crystal  symmetry  theory  excess enthalpy over a mechanical mixture of R3m HgZnS2 and R3m MgZnS2 [meV per atom]
MgHgZn2S4  Pm  PET-OMAD-S (machine-learned potential)  -0.940